Simulation summary

Calculations on trigonal indium aluminum gallium antimonide In$_{3}$Al$_{2}$GaSb$_{6}$ (space group P31m, trigonal) with DFT (PBEsol) yield a longitudinal wave velocity of the polycrystalline aggregate of 3.887 km/s, a transverse sound velocity v$_{t}$ of the polycrystalline aggregate of 2.143 km/s and a Θ$_{D}$ (elastic) of 224.7 K.
With PET-OMAD-S (machine-learned potential), we obtain for monoclinic InGa$_{3}$AsN$_{3}$ (space group Pm, monoclinic) a longitudinal wave velocity of the polycrystalline aggregate of 5.543 km/s, a transverse sound velocity v$_{t}$ of the polycrystalline aggregate of 2.898 km/s and a Θ$_{D}$ (elastic) of 393.6 K.